Within PET-OMat-S (machine-learned potential), intermetallic Pd2CuGa in P4/mmm (+1.6% (001) biaxial strain, out-of-plane dimension fixed) (remark: without LO-TO splitting) is found to have a highest phonon wavenumber at q = 0 (without LO–TO splitting) of 198 1/cm. intermetallic Cr2Ir3Cu in P4/mmm was studied in SevenNet-0 (machine-learned potential) (remark: without LO-TO splitting), where its highest phonon wavenumber at q = 0 (without LO–TO splitting) equals 245 1/cm. Within EAM (force field), PtCoAl in Pnma (remark: without LO-TO splitting) is found to have a highest phonon wavenumber at q = 0 (without LO–TO splitting) of 314 1/cm. Within MACE-MPA-0 (machine-learned potential), Ga2BiSbO8 in Immm (remark: without LO-TO splitting) is found to have a highest phonon wavenumber at q = 0 (without LO–TO splitting) of 690 1/cm. intermetallic Mo3Al2 in P4/mbm was studied in PET-MAD-S 1.6 (machine-learned potential) (remark: without LO-TO splitting), where its highest phonon wavenumber at q = 0 (without LO–TO splitting) equals 528 1/cm. Li2InGaSe2Te2 in C2 was studied in SevenNet-l3i5 (machine-learned potential) (remark: without LO-TO splitting), where its highest phonon wavenumber at q = 0 (without LO–TO splitting) equals 315 1/cm. intermetallic LaIr2In2 in I4/mmm was studied in DFT-PBEsol (remark: without LO-TO splitting), where its highest phonon wavenumber at q = 0 (without LO–TO splitting) equals 213 1/cm. C6H4ClNO2 in P1 (at 6 GPa) was studied in PET-OMat-S+D3(BJ) (machine-learned potential) (remark: without LO-TO splitting), where its highest phonon wavenumber at q = 0 (without LO–TO splitting) equals 3195 1/cm. Within PET-MAD-S 1.6 (machine-learned potential), K9NTe3 in Pm-3m (remark: without LO-TO splitting) is found to have a highest phonon wavenumber at q = 0 (without LO–TO splitting) of 208 1/cm. rubidium zinc arsenide (RbZn4As3) in P4/mmm was studied in MACE-MPA-0 (machine-learned potential) (remark: without LO-TO splitting), where its highest phonon wavenumber at q = 0 (without LO–TO splitting) equals 208 1/cm. Within WC, indium copper aluminum oxide (InCuAl2O4) in P-6m2 (-2.25% strain applied along the [11-20] axis) (remark: without LO-TO splitting) is found to have a highest phonon wavenumber at q = 0 (without LO–TO splitting) of 800 1/cm. cesium rubidium strontium hydride (CsRbSrH4) in Cmcm was studied in PET-OMat-S (machine-learned potential) (remark: without LO-TO splitting), where its highest phonon wavenumber at q = 0 (without LO–TO splitting) equals 1237 1/cm. Within SevenNet-0 (machine-learned potential), intermetallic Mo3Pt5 in Pbam (remark: without LO-TO splitting) is found to have a highest phonon wavenumber at q = 0 (without LO–TO splitting) of 192 1/cm. Within DFT-r2SCAN, palladium copper oxide (Pd3CuO) in Pm-3m (remark: without LO-TO splitting) is found to have a highest phonon wavenumber at q = 0 (without LO–TO splitting) of 571 1/cm. Within PET-MAD-S 1.6 (machine-learned potential), indium gallium aluminum antimonide (In4GaAlSb6) in Cm (remark: without LO-TO splitting) is found to have a highest phonon wavenumber at q = 0 (without LO–TO splitting) of 296 1/cm. Within PET-OMAD-S (machine-learned potential), tungsten silicide (W3Si4) in I4/mmm (remark: without LO-TO splitting) is found to have a highest phonon wavenumber at q = 0 (without LO–TO splitting) of 415 1/cm.